Computed values

intermetallic MgIn₂Bi₂ [Cm, No. 8] was studied in r²SCAN+rVV10, where its color coordinate L* equals 84, its colour parameter a* equals -1, its colour coordinate b* equals 0.00 and its CIELAB chroma C* equals 1. Within DFT-r2SCAN, intermetallic VW₄Mo [C2/m, No. 12] is found to have a color coordinate L* of 79, a colour parameter a* of 2, a colour coordinate b* of 2 and a CIELAB chroma C* of 3. Ca2Ag2Al [C2/m] was studied in DFT-r2SCAN, where its color coordinate L* equals 86, its colour parameter a* equals 1, its colour coordinate b* equals 1 and its CIELAB chroma C* equals 2. intermetallic Hf₂NbIr [P4/mmm, No. 123] was studied in DFT-r2SCAN, where its color coordinate L* equals 79, its colour parameter a* equals 3, its colour coordinate b* equals 9 and its CIELAB chroma C* equals 9. Within DFT-r2SCAN, intermetallic MgPt₂Au [I4/mmm, No. 139] is found to have a color coordinate L* of 80, a colour parameter a* of 2, a colour coordinate b* of 3 and a CIELAB chroma C* of 4. Within r²SCAN+rVV10, intermetallic Ba₂Hg [I4/mmm, No. 139] is found to have a color coordinate L* of 79, a colour parameter a* of 3, a colour coordinate b* of 5 and a CIELAB chroma C* of 6. Within DFT-r2SCAN, intermetallic TaW₃ [R-3m, No. 166] is found to have a color coordinate L* of 79, a colour parameter a* of 3, a colour coordinate b* of 2 and a CIELAB chroma C* of 3. Within DFT-r2SCAN, intermetallic La₄NiPd₃ [Pmm2, No. 25] is found to have a color coordinate L* of 76, a colour parameter a* of 0.00, a colour coordinate b* of 6 and a CIELAB chroma C* of 6. Ti6Pt7Al16 [Fm-3m] was studied in DFT-r2SCAN, where its color coordinate L* equals 78, its colour parameter a* equals 0.00, its colour coordinate b* equals 6 and its CIELAB chroma C* equals 6. Within DFT-r2SCAN, intermetallic ScHf₂Zr [R3m, No. 160] is found to have a color coordinate L* of 79, a colour parameter a* of -1, a colour coordinate b* of 4 and a CIELAB chroma C* of 4. Within DFT-r2SCAN, Ni₅InSi (nickel indium silicide) [P4/mmm, No. 123] is found to have a color coordinate L* of 81, a colour parameter a* of 0.00, a colour coordinate b* of 10 and a CIELAB chroma C* of 10. Within DFT-r2SCAN, Ni3IrB2 [C2/m] is found to have a color coordinate L* of 77, a colour parameter a* of 2, a colour coordinate b* of 4 and a CIELAB chroma C* of 4. intermetallic Fe₂ZrAl [Fm-3m, No. 225] was studied in DFT-r2SCAN, where its color coordinate L* equals 73, its colour parameter a* equals 6, its colour coordinate b* equals -5 and its CIELAB chroma C* equals 7. intermetallic La₂Ag₅Al₅ [Pmmm, No. 47] was studied in DFT-r2SCAN, where its color coordinate L* equals 80, its colour parameter a* equals 0.00, its colour coordinate b* equals 0.00 and its CIELAB chroma C* equals 0.00. Within DFT-r2SCAN, intermetallic La₂Al₇ [P-3m1, No. 164] is found to have a color coordinate L* of 85, a colour parameter a* of -1, a colour coordinate b* of 2 and a CIELAB chroma C* of 2. BaRhPtGe2 [I-4m2] was studied in DFT-r2SCAN, where its color coordinate L* equals 75, its colour parameter a* equals -1, its colour coordinate b* equals 12 and its CIELAB chroma C* equals 12.